First-principles data

When face-centered cubic silver (relaxed using the r2SCAN functional) is calculated with HSE06 + Boltzmann transport with a constant relaxation time (remark: the same calculation in r2SCAN missed its lab check on Hall coefficients for a constant mean free path), the ordinary low-field Hall coefficient RH at 295 K (negative for electrons) is -0.846 ×10⁻¹⁰ m³/C.
When bis(ethylcyclopentadienyl)ruthenium adsorbed on a full inhibitor layer of pyridine (bound by pyridine → C5H4N* + ½ H2; 4.7 per nm²) on clean Cu(111) surface (simulation cell cross-section 1.48 nm²) is calculated with rev-vdW-DF2//r2SCAN+rVV10 (remark: not checked against measurements), the adsorption energy for molecular (undissociated) adsorption, negative if favourable is -0.53 eV.
We ran rev-vdW-DF2 on MoHOF3 adsorbed on Mo(110) (remark: this method missed its lab check; some starts fell apart, so it may be short-lived) and found that its formation energy relative to Mo(s), HF(g), H2O(g) and H2(g) is -4.20 eV.
When an O atom (bonded to 1 In, 1 Ga and 1 Zn; to 1 In, 1 Ga and 2 Zn without the defect; 1.51 Å from the defect) at interstitial H (charge +1; as a hydroxyl; nearest metals Zn at 2.3 Å, In at 2.4 Å, Ga at 2.5 Å, Zn at 2.7 Å and In at 3.0 Å) in amorphous In-Ga-Zn oxide (In:Ga:Zn = 4:2:3) is calculated with LAK on r2SCAN geometries (remark: such values missed their lab check; a learned potential made the glass; includes a lasting rearrangement of the glass; the sign means little, as η is near 1), the oxygen-17 quadrupolar coupling C_Q is 2.71 MHz.
We ran r2SCAN+rVV10 on rescaled r2SCAN geometries on chlorine trapped by the aluminum vacancy in Ru2Al3 [I4/mmm] (most stable Al vacancy site, Cl with 4 Ru and 5 Al neighbors) (remark: not checked against measurements) and found that its interstitial Cl–vacancy binding energy without zero-point correction (positive = attractive) is 4.69 eV and its Eb(Cl–vacancy) for interstitial Cl (positive = bound, incl. r²SCAN ZPE) is 4.70 eV.
When the reaction Mo(C6H6)* → Mo(cyclo[CCHCHCHCHCH])* + H* on Si-terminated tetragonal MoSi2(112) is calculated with RPBE//rev-vdW-DF2 (remark: this method puts whole depositions too far uphill), the reaction energy relative to isolated adsorbed species, without coadsorbate interactions is -0.12 eV.
When the reaction Al(C2H5)* → Al* + C2H5* on Al/Sc-terminated Al3Sc(111) precovered with 13.8 Al per nm² (1.16 nm² cell) is calculated with RPBE//rev-vdW-DF2 (remark: this method puts whole depositions too far uphill), the reaction energy relative to isolated adsorbed species, without coadsorbate interactions is 0.58 eV.
We ran LAK on La3Te4 [I-43d] (relaxed using the r2SCAN functional) (remark: without dispersion, so weakly bound layers or chains may lie too far apart) and found that its resistivity–mean free path product, constant-λ approximation is 29.2 ×10⁻¹⁶ Ω m².
We ran LAK on TiCu4 [Pnma] (r2SCAN structure, axes b < a < c) and found that its ballistic conductance per unit area across the (111) plane is 0.512 ×10¹⁵ S/m².
We ran one-shot HSE06 on r2SCAN+rVV10 orbitals and geometries on a free-standing (001) slab of tetragonal (P42/nmc) HfO2 with 6 cation layers (Miller indices referred to a 3.6 × 3.6 × 5.2 Å cell, NH substituted for O, 2 per 25 Å² surface cell on each side) (remark: not checked against measurements; it may have no barrier to the lower form; sensitive to the arrangement of H; only metastable; the k-mesh can miss a band edge) and found that its Eea relative to the bulk conduction-band edge (mean of both sides) is 0.81 eV.
We ran r2SCAN ΔSCF on a Ga atom (neighbours O at 1.86, 1.89, 1.93, 1.96 and 2.00 Å; nearest metal Ga at 2.86 Å; 3.91 Å from the defect) at interstitial H (charge +1; as a hydroxyl; nearest metals Ga at 2.2 Å, Ga at 2.3 Å, Ga at 2.6 Å, Ga at 2.9 Å and Ga at 2.9 Å) in amorphous Ga2O3 (remark: not checked against measurements; a learned potential made the glass; includes a lasting rearrangement of the glass; without the cell's charged background, about 0.2 eV higher per unit of positive charge) and found that its gallium 2p core-level binding energy minus its mean value in the film without defects is -0.15 eV.
We ran r2SCAN on an isolated [100] nanowire with a diameter of 1.5 nm, made of nickel monosilicide [Pnma] (76-atom Ni38Si38 repeat unit) and found that its N(EF) is 0.214 states/(eV atom).
When the reactant complex of the gas-phase protolysis MoH2Cp2 + HI → MoHCp2I + H2 (multiplicity = 1) is calculated with ωB97X-D3(BJ), the Mo–H separation for the bond that undergoes scission in the reaction is 1.68 Å, the Mo–H Mayer BO (bond cleaved in the reaction) is 0.80, the H–I separation for the bond that undergoes scission in the reaction is 1.66 Å, the H–I Mayer BO (bond cleaved in the reaction) is 0.85, the Mo–I distance (bond formed in the reaction) is 4.22 Å and the Mo-I MBO (bond formed on reaction) is 0.05.
When the KTaO3 defect pyrochlore (stress-free, space group Fd-3m) is calculated with r2SCAN+rVV10 (remark: not checked against measurements; the defect-pyrochlore cell's phonons weren't tested), the smallest unit cell dimension is 10.552 Å, the second-longest lattice constant is 10.552 Å, the longest lattice parameter is 10.552 Å, the volume per f.u. is 73.44 Å^3 and the maximum atomic displacement from ideal positions is 0.01 Å.
We ran LC-ωPBE-D3(BJ)/SMD//B3LYP-D4 on the aqueous cleavage of the Si-H bond of SiH(SiH3)2-H (a cluster model of silicon) by OH⁻ (3 further explicit waters, etchant at 1 mol/L, an alternative to the lowest path found, associative path) (remark: this method missed its lab check) and found that its overall free-energy barrier ΔG‡ (25 °C, largest climb from the reactants or any earlier minimum) is 71.6 kJ/mol.
We ran ωB97M-V/C-PCM//B3LYP-D4 on the aqueous cleavage of the Si-C bond of Si(OH)3-CH=CH2 (a cluster model of a low-k film, as made or after a plasma) by F⁻ (3 additional explicit water molecules, 1 M etchant, associative mechanism) (remark: this method missed its lab check; the change with temperature is unreliable) and found that its log10 of the per-bond transition state theory rate in s⁻¹ at 80 °C in 1 M etchant is -8.7.